Calculated properties

When a neutral missing aluminum atom in ordered Ga0.8Al0.2As (space group I-4, no. 82) (40-atom supercell, elemental reference states) is calculated with SevenNet-0 (machine-learned potential), the defect formation energy is 2.27 eV.
We ran PBEsol on a (001)-oriented CuAu2 surface (space group C2/c, no. 15) (d_slab = 4.6 Å) and found that its vacuum work function is 5.31 eV.
When a (010) film of TiMo (about 9 Å thick ({110} on the underlying cubic axes), with Nb for the outermost Ti) is calculated with LDA, the vacuum work function is 4.93 eV.
When a (100)-oriented PtNiAl2 surface (space group P2_1, no. 4) (d_slab = 14.2 Å) is calculated with r2SCAN, the D(E) averaged from about 0.2 eV below to about 0.2 eV above EF is 0.252 states/eV per atom.
When Cs2PbSnBr3Cl3 (space group Cmmm) is calculated with PBEsol, the volume per atom is 36.9 Å3/atom.
When a silicon-on-indium substitution (site 4 of 8) in In8Te3Se3S2 (space group P3m1, no. 156) (12.5% Si substitution) is calculated with LDA (remark: doubtful), the net spin magnetic moment per cell is 0.172 μB and the largest on-site spin moment is 0.099 μB.
When Cd4Te3S (space group P-43m) is calculated with PBEsol+D3(BJ), the compression modulus is 48 GPa.
When a neutral missing nitrogen atom (next to 3 Al and 1 Ga) in ScGaAl2N4 (space group Pm, no. 6) (32-site supercell) is calculated with SCAN, the net spin magnetic moment per cell is 1 μB and the largest on-site spin moment is 0.104 μB.
We ran PBE on a (010)-oriented NiAgCu2 surface (space group P2_1/m, no. 11) (d_slab = 4.0 Å) and found that its calculated energy gap is 0.00 eV.
We ran PBEsol on a (10-10)-oriented ZrTaC2 surface (space group R-3m, no. 166) (d_slab = 3.7 Å) and found that its mean nearest-neighbour (NN) spacing is 2.126 Å, its slab thickness between the outermost nuclei is 2.425 Å and its shortest nearest-neighbor distance is 2.056 Å.
We ran PBEsol on Ti substituting for Al (6-fold site) in GaAlO3 (space group Cm) (1 in 6) and found that its net spin magnetic moment per cell is 0.944 μB and its largest on-site spin moment is 0.803 μB.
We ran rSCAN on Hf2Zr2N3 (space group R3m, no. 160) (remark: doubtful) and found that its D(E) averaged from about 0.4 eV below to about 0.4 eV above EF is 0.415 states/eV per atom.